{"compound": "AgTi2", "space_group": "I4/mmm, #139", "system": "Na_Ti, 1 out of 18", "method": "BEEF-vdW", "average DOS within approximately ±0.4 eV of the Fermi level [states/eV per atom]": 0.833}
{"compound": "IrO2", "space_group": "P42/mnm", "system": "neutral Ir vacancy, 24-atom cell", "method": "LAK", "average DOS within approximately ±0.4 eV of the Fermi level [states/eV per atom]": 0.531}
{"compound": "Sc4Ag2ZnAl", "space_group": "R-3m", "method": "optPBE-vdW", "average DOS within approximately ±0.4 eV of the Fermi level [states/eV per atom]": 0.977}
{"compound": "AlNiHf", "space_group": "P-62m, #189", "system": "Ag_Ni (6-fold site), 1 out of 9", "method": "r2SCAN meta-GGA", "average DOS within approximately ±0.4 eV of the Fermi level [states/eV per atom]": 0.416}